Calculated properties

formula & space group & case & theory & remark & result \\
\hline
InGaZnO$_{4}$ (amorphous, quench rate = 3 K/ps) & - & O atom (of a hydroxyl; neighbours Zn at 2.10 Å (which has 4 O), In at 2.17 Å (5 O), In at 2.65 Å (6 O); H at 0.974 Å; 0.97 Å from the defect) at interstitial H (charge +1; as a hydroxyl; nearest metals Ga at 2.4 Å, Zn at 2.5 Å, In at 2.6 Å, In at 3.1 Å and Zn at 3.1 Å), 1 eV broadening, energy scale calibrated to ZnO's measured peak & LAK with a full core hole on r2SCAN geometries & such values missed their lab check; a learned potential made the glass & photon energy at which the O K-edge absorption cross section first reaches 0.25 Mb 533.45 eV; O K-edge XAS intensity-weighted average energy (IWAE, 528–548 eV) 539.19 eV; 1st peak energy in O K-XANES (of 3 peaks) 536.0 eV; O K-edge NEXAFS peak energy (2nd peak out of 3) 539.1 eV; O K-edge absorption peak energy (3rd of 3 peaks) 546.7 eV \\
GaEt3 adsorbed on fluorinated bixbyite Y2O3(111), with 3.1 bridging F per nm² & - & coverage 0.52 per nm², intact & RPBE-D3//r2SCAN+rVV10 & not checked against measurements & adsorbate binding energy E$_{b}$ (more negative = stronger binding) -1.44 eV \\
bare wurtzite ZnO(10-10) & - & Si atom (in C4H13N2Si; bonded to H and 2 N, and to O of the surface) of the adsorbed product of the step SiH(NMe2)3 → SiH(NMe2)2* + NMe2*, coverage 0.75 per nm² & r2SCAN+rVV10 & the product may have lower forms & d(Si–H) 1.47 Å; minimum bond distance r$_{min}$(Si–N) 1.70 Å; largest bond length d(Si–N) 1.81 Å; silicon–oxygen bond distance to the surface 1.64 Å; height relative to the topmost heavy atom of the surface before adsorption 1.7 Å \\
O vacancy near the interface of SiO$_{2}$ on Si$_{0.75}$Ge$_{0.25}$(110) strained to Si & - & 2.4 Å into the amorphous SiO2 from interface 1, at a site bonded to 2 Si & HISS & one site in one model; shallow levels aren't counted & charge state stable throughout the band gap of Si$_{0.75}$Ge$_{0.25}$ 0.00 e \\
neutral-acac loss channel Mn(OH)(acac) + e⁻ → Mn(OH)⁻ + acac for the isolated molecule & - & acac: acetylacetonato & PBE0-D3(BJ)//ωB97X-D3(BJ) & not checked against measurements & thermochemical reaction threshold ΔE(0 K) 3.52 eV \\
bare NiSi(010), in the setting Pnma, whose b is the shortest axis & - & surface Ni atom (bonded to 4 Si, and to Cl of the adsorbate; 0.1 Å above the adsorbate-free surface's top heavy atom) beside intact adsorbed SiCl2, coverage 0.89 per nm² & RPBE ΔSCF on r2SCAN+rVV10 geometries & its lab check passed, but had no case like this; the thin slab distorts; the surface is metastable, as it has a lower form; its calibration, in a metal, may not carry over; at best metastable, as a reacted form is lower & BE(Ni 2p3/2) relative to the Fermi edge with single-line experimental calibration 852.79 eV \\
amorphous mixed oxide of indium, gallium and zinc in the atomic proportions 1:3:6 & - & Ga atom (bonded to 4 O; 3.86 Å from the defect) at interstitial H (charge -1; as a hydroxyl; nearest metals Ga at 2.3 Å, Zn at 2.3 Å, Zn at 2.6 Å, Zn at 2.7 Å and Zn at 2.8 Å) & DFT-r2SCAN & not checked against measurements; a learned potential made the glass; metals trap two of the electrons, and in HSE06 such forms are almost never as stable as charge +1; without the cell's charged background, about 0.2 eV higher per unit of positive charge; with the core hole its sign may differ & initial-state Ga 1s core-level binding energy shift relative to the Ga average in the defect-free film 0.09 eV; initial-state chemical shift of the Ga 1s XPS binding energy from the same atom's defect-free value 0.07 eV \\
hexagonal La$_{2}$O$_{3}$ & P-3m1, #164 & pair made of Al at the La position and an O vacancy defect, charge +2, at a 6-fold site of O, 4-fold site of O and a 4-fold site of O, C1 symmetry, local vibrational mode: the 4th highest of 4 & DFT-r2SCAN & its lab check passed, but had no case like this & ¹⁶O → ¹⁸O isotope shift of the harmonic frequency for an O atom 1.82 Å from the defect Al atom -14.1 cm^-1 \\
CHCNH$_{2}$ on Al/Cu-terminated θ-CuAl$_{2}$(101) & - & - & rev-vdW-DF2 & this method missed its lab check & adsorption energy ΔE$_{ads}$ (exothermic negative) -2.52 eV; formation energy relative to CH$_{4}$(g), NH$_{3}$(g) and H$_{2}$(g) 2.57 eV \\
diamond cubic Si & Fd-3m & Au on Si's site next to Te on Si's site, charge 0, spin 1/2, about Cs symmetry, nucleus: Si with 4 Si at 2.36 to 2.37 Å, 3.81 Å from the atom with the most spin, mean of 2 alike & DFT-HSE06 & - & net spin within the atom's Voronoi cell 0.043 electrons; local s-channel spin population (PAW-sphere projection) 0.003 electrons; p-projected spin magnetization within the atom's PAW sphere 0.010 electrons; integrated d spin density inside the atomic PAW sphere 0.004 electrons \\
cubic MgO & Fm-3m, #225 & pair made of Na at the Mg position and a Mg vacancy defect, charge -1, spin 1, about C2v symmetry, nucleus: Na with 6 O at 2.21 to 2.25 Å, part of the defect, 2.25 Å from the atom with the most spin & DFT-HSE06 & the isotropic part lacks core polarization & ²³Na isotropic hyperfine coupling constant -3.04 MHz; anisotropic ²³Na hyperfine constant b (A∥ = a + 2b) -0.75 MHz \\
4H-SiC & P63mc & La on C's site, 4H polytype, hexagonal (h) C site, charge +2, 1 unpaired electron, La relaxed off the site, no free-carrier scattering, 1e20 defects/cm³ & HSE06 (partly with r2SCAN force constants) + T-matrix and Boltzmann transport & the same calculation in r2SCAN missed its lab check on dopants that give free carriers; leaves out scattering by the defect's spin or reorientation; from a small supercell, whose images affect the defect strongly & ⟨τ$_{ph}$-def⁻¹⟩ at 2 THz (mass difference only) 2.0 ns⁻¹; ⟨τ$_{ph}$-def⁻¹⟩ at 3 THz (mass difference only) 18 ns⁻¹; ⟨τ$_{ph}$-def⁻¹⟩ at 4 THz (mass difference only) 170 ns⁻¹; ⟨τ$_{ph}$-def⁻¹⟩ at 6 THz (mass difference only) 220 ns⁻¹; ⟨τ$_{ph}$-def⁻¹⟩ at 8 THz (mass difference only) 73 ns⁻¹; ⟨τ$_{ph}$-def⁻¹⟩ at 12 THz (mass difference only) 77 ns⁻¹ \\
interstitial Ag in amorphous HfO$_{2}$ & - & charge +1, mean over cells & DFT-r2SCAN & a learned potential made the glass & Bader charge of Ag at the transition state of migration 0.59 e; total magnetic moment at the transition state of migration 0.0 μ_B; nearest-neighbour distance of Ag at the migration saddle point 2.18 Å; elastic strain energy of the glass network at the migration transition state 2.61 eV \\
aqueous cleavage of the Si-Si bond of SiF2-Si on an edge of a ten-atom cage cut from silicon and capped with H, as on a (100) face (a cluster model of silicon) by acid hydrolysis with H3O⁺ & - & 3 further explicit waters, etchant at 1 mol/L, a second alternative to the lowest path found, direct path with no adduct & ωB97M-V/SMD//B3LYP-D4 & this method missed its lab check; probably too high, as the hydronium must stay beside the bond & largest free energy barrier at 25 °C measured from the reactants or any preceding minimum 135.3 kJ/mol \\
cubic ScAl$_{3}$ & Pm-3m, #221 & Re diffusing by the vacancy mechanism, on Al's site, paired with a vacancy of Al & DFT-r2SCAN & - & q$_{Bader}$(Re) at the transition state -3.09 e; transition-state rhenium magnetic moment 0 μ_B; defect relaxation volume in the saddle-point configuration -1.4 Å^3; shortest Re–Al separation in the transition-state geometry 2.48 Å; shortest Re–Sc separation in the transition-state geometry 2.82 Å \\
gaseous AlMe2(SMe) & - & name: (methanethiolato)dimethylaluminium & binary-encounter-Bethe (BEB) theory on G0W0 levels//ωB97X-D3(BJ) & not checked against measurements & total EI cross section (10 eV) 0.171 Å²; total EI cross section (12 eV) 1.15 Å²; total EI cross section (15 eV) 3.21 Å²; total EI cross section (20 eV) 7.44 Å²; total EI cross section (30 eV) 13.0 Å²; total EI cross section (50 eV) 16.7 Å² \\